DFT results

formula & symmetry & theory & remark & highest-frequency Γ mode without LO–TO splitting [1/cm] \\
\hline
Cd6SeTe3S2 & C2, No. 5 & PET-MAD-S 1.6 (machine-learned potential) & without LO-TO splitting & 215 \\
Sr3GeO4 & Amm2, No. 38 & SevenNet-0 (machine-learned potential) & without LO-TO splitting & 453 \\